Q: What does r2SCAN give for C3 Zn1 Zr4 in No. 194?
A: The Zr 4d orbital occupancy per atom is 2.9, the Zn 3d orbital occupancy per atom is 9.9, the normalized first moment of the occupied Zn 3d projected density of states about EF is -6.76 eV, the C 2p orbital occupancy per atom is 3.3 and the normalized first moment of the occupied C 2p projected density of states about EF is -2.88 eV.

Q: What does r²SCAN+rVV10 give for Au1 Ge1 Te3 in No. 12?
A: The average QTAIM charge of Au is -0.22 e, the average QTAIM charge of Ge is 0.37 e and the average QTAIM charge of Te is -0.05 e.